DFT results

Formula, Functional, Remark, Result
TiO2 (112) (I4_1/amd)/CaWO4 (001) (I4_1/a) heterointerface, r2SCAN+rVV10 with HSE06 band edges, -, hole barrier from the film into the substrate 0.86 eV; electron barrier from the substrate into the film -1.13 eV
Pa-3 PtAs2(100) on P63cm YInO3(10-10), r2SCAN+rVV10 with HSE06 band edges, -, hole barrier from the film into the substrate 2.41 eV
Cu3TaSe4 (110) (P-43m)/La2Zr2O7 (110) (Fd-3m) heterointerface, r2SCAN+rVV10 with HSE06 band edges, -, hole barrier from the film into the substrate 2.11 eV; electron barrier from the substrate into the film -1.05 eV
Cmcm Sr3Sn2O7(100) on Amm2 BaTiO3(100), r2SCAN+rVV10 with HSE06 band edges, -, hole barrier from the film into the substrate -0.37 eV; electron barrier from the substrate into the film 0.25 eV
MoS2 (0001) (R3m)/Al5C3N (0001) (P6_3/mmc) heterointerface, r2SCAN+rVV10 with HSE06 band edges, -, hole barrier from the film into the substrate -0.17 eV; electron barrier from the substrate into the film -1.06 eV
HfO2 (001) (P4_2/nmc)/SrSe (100) (Fm-3m) heterointerface, r2SCAN+rVV10 with HSE06 band edges, -, hole barrier from the film into the substrate -3.05 eV; electron barrier from the substrate into the film 0.31 eV
"GaSb (100) (F-43m)/InGaSb2 (001) (P-4m2) [zincblende (100)] heterointerface, lattice match 4", r2SCAN+rVV10 with HSE06 band edges, not checked against measurements, hole barrier from the film into the substrate -0.09 eV; electron barrier from the substrate into the film 0.41 eV
SrGd2O4 (001) (Pnma)/Ba2HfS4 (001) (I4/mmm) heterointerface, r2SCAN+rVV10 with HSE06 band edges, 4f levels left out, hole barrier from the film into the substrate -1.02 eV; electron barrier from the substrate into the film 2.44 eV
RuAs2 (101) (Pnnm)/Li3TaO4 (001) (C2/c) heterointerface, r2SCAN+rVV10 with HSE06 band edges, -, hole barrier from the film into the substrate 3.37 eV; electron barrier from the substrate into the film -1.79 eV
SiGe (110) (F-43m)/BeTe (110) (F-43m) heterointerface, r2SCAN+rVV10 with HSE06 band edges, not checked against measurements, hole barrier from the film into the substrate 0.80 eV; electron barrier from the substrate into the film -0.58 eV
P21/c HfO2(11-1) on Pm-3m RbHgF3(100), r2SCAN+rVV10 with HSE06 band edges, -, hole barrier from the film into the substrate 0.13 eV; electron barrier from the substrate into the film 3.57 eV
SrS2 (001) (I4/mcm)/Rb2PtC2 (10-10) (P-3m1) heterointerface, r2SCAN+rVV10 with HSE06 band edges, -, hole barrier from the film into the substrate -1.63 eV; electron barrier from the substrate into the film -0.74 eV
GaSe (0001) (P6_3/mmc)/CuInTe2 (001) (I-42d) heterointerface, r2SCAN+rVV10 with HSE06 band edges, -, hole barrier from the film into the substrate 0.23 eV; electron barrier from the substrate into the film 1.20 eV
HgCdTe2 (100) (P-4m2) [zincblende (110)]/ScAlN2 (100) (Pmc2_1) [wurtzite (11-20)] heterointerface, r2SCAN+rVV10 with HSE06 band edges, -, hole barrier from the film into the substrate 0.49 eV; electron barrier from the substrate into the film -3.29 eV
Pna21 ZnGeN2(100) on P21/c HfO2(10-1), r2SCAN+rVV10 with HSE06 band edges, -, hole barrier from the film into the substrate 0.84 eV; electron barrier from the substrate into the film -1.56 eV
AlInN2 (100) (Pmc2_1) [wurtzite (11-20)]/PbS (110) (Fm-3m) heterointerface, r2SCAN+rVV10 with HSE06 band edges, -, hole barrier from the film into the substrate -1.46 eV
I-42d CdSnP2(100) on I-42d MgGeP2(001), r2SCAN+rVV10 with HSE06 band edges, not checked against measurements, hole barrier from the film into the substrate 0.30 eV; electron barrier from the substrate into the film -0.59 eV
NbO2 (100) (I4_1/a)/C (110) (Fd-3m) heterointerface, r2SCAN+rVV10 with HSE06 band edges, -, hole barrier from the film into the substrate -0.84 eV; electron barrier from the substrate into the film -4.63 eV
F-43m TaRuSb(110) on Pnma La2TiO5(001), r2SCAN+rVV10 with HSE06 band edges, -, hole barrier from the film into the substrate 3.31 eV; electron barrier from the substrate into the film -0.54 eV
AgInS2 (110) (I-42d)/Ge (110) (Fd-3m) heterointerface, r2SCAN+rVV10, not checked against measurements, hole barrier from the film into the substrate -1.12 eV; electron barrier from the substrate into the film -0.70 eV
PbZrO3 (011) (Pbam)/MoTe2 (0001) (P6_3/mmc) heterointerface, r2SCAN+rVV10 with HSE06 band edges, -, hole barrier from the film into the substrate -1.58 eV; electron barrier from the substrate into the film 0.75 eV
CaTiO3 (010) (Pnma)/Na2S (111) (Fm-3m) heterointerface, r2SCAN+rVV10 with HSE06 band edges, -, hole barrier from the film into the substrate -1.75 eV; electron barrier from the substrate into the film -1.41 eV
TiO2 (110) (P4_2/mnm)/4H SiC (10-10) heterointerface, r2SCAN+rVV10 with HSE06 band edges, -, hole barrier from the film into the substrate -1.33 eV; electron barrier from the substrate into the film -1.10 eV
"I-42d CdSnP2(100) on I-42d CdGeAs2(100), fit 3", HSE06, not checked against measurements, hole barrier from the film into the substrate -0.45 eV; electron barrier from the substrate into the film 0.30 eV